DFT results

We ran r²SCAN+rVV10 on a loss peak (mostly the O-H stretch of hydrogen-bonded OH bonded to two Hf) in the infrared difference spectrum (after less before, reacting groups only, field normal to the surface, 20 cm-1 line width) of the step O-H* + SiCl4 → O-SiCl3* + HCl on hydroxylated monoclinic HfO2(-111), with 2.3 terminal OH and 2.3 bridging OH per nm² (1.3 nm² cell) (remark: such values missed their lab check in r2SCAN+rVV10; the product may have lower forms) and found that its harmonic wavenumber is 3110 cm-1. We ran DFT-r2SCAN on an O atom (bonded to 1 Ga and 2 Zn; 3.72 Å from the defect) at interstitial H (charge +1; as a hydroxyl; nearest metals Ga at 2.4 Å, Ga at 2.5 Å, Zn at 2.6 Å, Zn at 2.7 Å and Ga at 2.9 Å) in amorphous In-Ga-Zn oxide (In:Ga:Zn = 1:3:6) (remark: not checked against measurements; a learned potential made the glass; without the cell's charged background, about 0.2 eV higher per unit of positive charge; with the core hole its sign may differ) and found that its initial-state O 1s binding-energy shift (relative to its element's mean in the defect-free film) is 0.15 eV and its initial-state O 1s binding-energy shift (relative to the same atom without the defect) is 0.11 eV. When a surface Zn atom (bonded to 3 O; 1.5 Å below the adsorbate-free surface's top heavy atom) beside intact adsorbed MoF6 on hydroxyl-terminated wurtzite ZnO(0001) with bridging OH at a surface density of 5.6 nm⁻² (at a coverage of 0.92/nm²) is calculated with PBEsol ΔSCF on r²SCAN+rVV10 geometries (remark: its lab check passed, but had no case like this; the slab has an unscreened polarization field; partly dissociated, with a bond stretched by over 18%; the slab's own field lowers the top's lines by roughly 0.2 eV against the substrate's; its calibration, in a metal, may not carry over; a bond of the surface opens), the core-level Zn 2p3/2 binding energy (from the vacuum level of the adsorbate-free surface, calibrated to one measured line) is 1025.03 eV. When the (C$_{\mathrm{S}}$–C$_{\mathrm{S}}$) defect complex in molybdenite (MoS$_2$) (space group P6$_3$/mmc) (2H polytype, at the measured lattice, charge -2, D3h symmetry, local vibrational mode: the highest of 4, shared by the defect's C and C) is calculated with DFT-r2SCAN, the harmonic wavenumber is 716 cm-1 and the harmonic wavenumber (¹³C in place of ¹²C at both of the defect's C) is 690 cm-1.